With r²SCAN, we obtain for Pd5CdAs (P4/mmm, #123) a r2SCAN resistivity of a square wire of width 8 nm at 300 K, including any spin-orbit correction of 19.6 μΩ·cm, a Drude relaxation time at 300 K (r2SCAN, with any spin-orbit correction) of 24.2 fs, a ρ_ph(77 K) from Ziman's formula (r2SCAN, with any SOC correction) of 1.55 μΩ·cm, a ħω_p (r²SCAN) of 4.84 eV, a temperature coefficient of the phonon-limited resistivity at 300 K (r2SCAN, with any spin-orbit correction) of 0.353 % per K and a resistivity anisotropy ρ_max/ρ_min (r2SCAN, with any spin-orbit correction) of 1.17.
Calculations on FeB-type ZrGe with r²SCAN yield a r2SCAN resistivity of a square wire of width 8 nm at 300 K, including any spin-orbit correction of 69.9 μΩ·cm, a Drude relaxation time at 300 K (r2SCAN, with any spin-orbit correction) of 32.1 fs, a ρ_ph(77 K) from Ziman's formula (r2SCAN, with any SOC correction) of 3.69 μΩ·cm, a ħω_p (r²SCAN) of 2.37 eV, a temperature coefficient of the phonon-limited resistivity at 300 K (r2SCAN, with any spin-orbit correction) of 0.370 % per K and a resistivity anisotropy ρ_max/ρ_min (r2SCAN, with any spin-orbit correction) of 1.14.
Calculations on Sc3SiSe2 (C2/c) with r²SCAN yield a r2SCAN resistivity of a square wire of width 8 nm at 300 K, including any spin-orbit correction of 45.7 μΩ·cm, a Drude relaxation time at 300 K (r2SCAN, with any spin-orbit correction) of 17.1 fs, a ρ_ph(77 K) from Ziman's formula (r2SCAN, with any SOC correction) of 2.25 μΩ·cm, an unscreened plasma frequency (r2SCAN, spin-orbit corrected where applicable) of 3.76 eV, a temperature coefficient of the phonon-limited resistivity at 300 K (r2SCAN, with any spin-orbit correction) of 0.386 % per K and a resistivity anisotropy ρ_max/ρ_min (r2SCAN, with any spin-orbit correction) of 1.25.
Calculations on Ti3CSe (Cmcm, #63) with r²SCAN yield a r2SCAN resistivity of a square wire of width 8 nm at 300 K, including any spin-orbit correction of 69.7 μΩ·cm, a Drude relaxation time at 300 K (r2SCAN, with any spin-orbit correction) of 12.9 fs, a ρ_ph(77 K) from Ziman's formula (r2SCAN, with any SOC correction) of 6.28 μΩ·cm, an unscreened plasma frequency (r2SCAN, spin-orbit corrected where applicable) of 2.47 eV, a temperature coefficient of the phonon-limited resistivity at 300 K (r2SCAN, with any spin-orbit correction) of 0.409 % per K and a resistivity anisotropy ρ_max/ρ_min (r2SCAN, with any spin-orbit correction) of 1.86.